{"formula": "amorphous indium zinc oxide with an atomic In:Zn ratio of 5:1", "case": "In atom (bonded to 5 O; 3.69 Å from the defect) at interstitial H (charge -1; as H on metal; nearest metals In at 1.8 Å, In at 1.9 Å, In at 3.0 Å, In at 3.5 Å and Zn at 3.6 Å)", "xc": "r²SCAN", "remark": "not checked against measurements; a learned potential made the glass; usually not the lowest form at this charge; without the cell's charged background, about 0.2 eV higher per unit of positive charge; with the core hole its sign may differ", "initial-state In 1s binding-energy shift (relative to its element's mean in the defect-free film) [eV]": -0.33, "initial-state In 1s binding-energy shift (relative to the same atom without the defect) [eV]": -0.21}
{"formula": "amorphous indium zinc oxide with an atomic In:Zn ratio of 2:1", "case": "In atom (bonded to 5 O; to 6 O without the defect; 2.61 Å from the defect) at interstitial H (charge -1; as a hydroxyl; nearest metals In at 2.5 Å, Zn at 2.5 Å, In at 2.6 Å, In at 2.7 Å and In at 3.0 Å)", "xc": "r²SCAN", "remark": "not checked against measurements; a learned potential made the glass; it may ionize in a larger cell; metals trap two of the electrons, and in HSE06 such forms are almost never as stable as charge +1; without the cell's charged background, about 0.2 eV higher per unit of positive charge; with the core hole its sign may differ", "initial-state In 1s binding-energy shift (relative to its element's mean in the defect-free film) [eV]": 0.20, "initial-state In 1s binding-energy shift (relative to the same atom without the defect) [eV]": -0.01}